DFT results

formula, space group, system, method, remark, specific surface energy [J/m2]
CdIn2SnAs4 (cadmium indium tin arsenide), "I-42m, no. 121", "(101) slab, terminated by a half-occupied layer of Cd, with As beneath", r2SCAN+rVV10, -, 0.84
TlSn2Br5 (thallium tin bromide), "I4/mcm, no. 140", "(001) slab, terminated by a half-occupied layer of Tl, with 2 Br beneath", r2SCAN+rVV10, -, 0.22
intermetallic LaZn2Al2, "I4/mmm, no. 139", "(101) slab, Zn-terminated, with Al beneath", r²SCAN, -, 1.42
CHf4N3, "Pm-3m, no. 221", "(110) slab, terminated by a half-occupied layer of Hf2N2, with Hf2CN beneath", r²SCAN, -, 2.46
O6Sb2U, "C2/m, no. 12", "(11-1) slab, terminated by 2 O, with O beneath", r2SCAN+rVV10, -, 0.73
CaGaGe (calcium gallium germanide), "P63/mmc, no. 194", "(10-10) slab, terminated by a half-occupied layer of Ca, with GaGe beneath", r²SCAN, -, 1.01
GdSi, Pnma, "(001) surface, ending in GdSi over GdSi", r²SCAN, -, 1.29
intermetallic Au2AgAl, "P4/mmm, no. 123", "(001) slab, terminated by a half-occupied layer of Ag, with Au beneath", r²SCAN, -, 1.19
Sc3ZnN (scandium zinc nitride), "Pm-3m, no. 221", "(111) slab, terminated by a half-occupied layer of N, with Sc3Zn beneath", r²SCAN, -, 2.05
Ni2Si3, P63/mmc, "(0001) surface, ending in half a plane of Si over Ni", r²SCAN, -, 1.94
intermetallic LaMgGa, "P-62m, no. 189", "(10-10) slab, La-terminated, with Ga beneath", r²SCAN, -, 1.12
TiRhSi (titanium rhodium silicide), "Pnma, no. 62", "(100) slab, Ti-terminated, with Rh beneath", r²SCAN, -, 2.52
NbSb2 (niobium antimonide), "C2/m, no. 12", "(20-1) slab, Sb-terminated, with Sb and Nb beneath", r²SCAN, -, 0.79
AlClO, "Pmmn, no. 59", "(001) slab, Cl-terminated, with Al beneath", r2SCAN+rVV10, -, 0.12
Ba(OH)2·H2O, Pmc21, "(110) surface, ending in O (out of OH) over H (out of OH) and BaH", r2SCAN+rVV10, -, 0.56
ZnBeS2 (zinc beryllium sulfide), "Pna21, no. 33", "(010) slab, S-terminated, with ZnBe beneath", r²SCAN, -, 0.55
Ti2VAl3, Cmmm, "(010) surface, ending in TiAl over VAl", r²SCAN, -, 1.71
PtVO4 (platinum vanadium oxide), "I41md, no. 109", "(100) slab, O-terminated, with PtVO2 beneath", r²SCAN, -, 0.81
chalcopyrite As2CdGe, "I-42d, no. 122", "(110) slab, As-terminated, with CdGe beneath", r2SCAN+rVV10, -, 0.70
ordered GeTe0.25Se0.75, "Pmn21, no. 31", "(010) slab, Ge-terminated, with GeTeSe beneath", r2SCAN+rVV10, -, 0.32
antifluorite K2Te, -, "(111) slab, K-terminated, with Te beneath", r2SCAN+rVV10, -, 0.21
TiCl3 (titanium chloride), "C2/c, no. 15", "(001) slab, terminated by 3 Cl, with 2 Ti, pattern: 2 of 2 that end so beneath", r2SCAN+U+rVV10, -, 0.10
rocksalt HfN, -, "(110) slab, HfN-terminated, with HfN beneath", r²SCAN, -, 2.82
intermetallic WRu6Al5, "Cmmm, no. 65", "(001) slab, terminated by a half-occupied layer of Al, with 3 Ru beneath", r²SCAN, -, 2.95
rhombohedral As, -, "(0001) slab, As-terminated, with As beneath", r2SCAN+rVV10, -, 0.25
Tl2AlF5 (thallium aluminum fluoride), "Cmcm, no. 63", "(110) slab, terminated by a half-occupied layer of Tl, with 2 F beneath", r²SCAN, -, 0.10
CaGeO3 wollastonite, -, "(001) slab, O-terminated, with Ca and GeO beneath", r²SCAN, -, 0.71
LaFeN2 (lanthanum iron nitride), "P3121, no. 152", "(01-12) slab, N-terminated, with N and FeN beneath", r²SCAN, -, 1.34
Ba4MgN6Si2, "Fddd, no. 70", "(001) slab, Ba-terminated, with Ba and 2 N beneath", r²SCAN, "The ionisation energy lies outside the usual range, so it may be wrong", 0.96
Hf6C5O, C2/m, "(131) surface, ending in Hf6C5O over Hf6C5O", r²SCAN, -, 1.80
monoclinic BaO5Si2, -, "(100) slab, terminated by a half-occupied layer of O, with a half-occupied layer of SiO, a half-occupied layer of SiO, a half-occupied layer of O and O beneath", r²SCAN, -, 1.12
DyMoB4 (dysprosium molybdenum boride), "Pbam, no. 55", "(010) slab, B-terminated, with B and Dy beneath", r²SCAN, -, 2.83